Compound	Case	Method	Remark	Result
Cu(111) (clean surface)	ordered monolayer of the carboxylic acid C12H25NO2 (R-COOH → RCOO* + ½ H2, R = 11-aminoundecyl), 4.55 × 10¹⁴ molecules/cm², 1 per cell	rev-vdW-DF2	-	tail gauche bond count 0 per cell; average number of bonds formed with the substrate 2 per molecule; mean bonding distance between oxygen in the molecule and copper in the surface 1.99 angstrom
Mo(110) (clean surface)	ordered monolayer of the phosphonic acid C18H39O3P (R-PO(OH)2 → RPO3H* + ½ H2, R = octadecyl), 4.77 × 10¹⁴ molecules/cm², 1 per cell	rev-vdW-DF2	-	tail gauche bond count 0 per cell; average number of bonds formed with the substrate 3 per molecule; mean bonding distance between oxygen in the molecule and molybdenum in the surface 2.27 angstrom
bare α-Al2O3(0001)	ordered monolayer of the phosphonic acid C10H6F17O3P (R-PO(OH)2 → RPO3H* + H*, R = 1H,1H,2H,2H-perfluorodecyl, H* on a surface anion), 2.56 molecules per nm², 1 per cell	rev-vdW-DF2	protons moved, so the layer isn't quite the equation's product; includes a rearrangement of the surface	tail gauche bond count 0 per cell; average number of bonds formed with the substrate 3 per molecule; mean bonding distance between oxygen in the molecule and aluminum in the surface 1.82 angstrom